DFT results

[r2SCAN+rVV10] pristine β-Ga₂O₃(010), top Ga atom (originally bonded to 3 O) carrying 1 acnac (the surface has 1 H on its O atoms; acnac = 4-iminopent-2-en-2-olate), cell area 1.37 nm² (remark: the surface is metastable, as it has a lower form): total net charge on the ligands (Bader) = -0.50 e, Ga atom outward displacement = 0.38 Å, number of remaining Ga–surface bonds = 2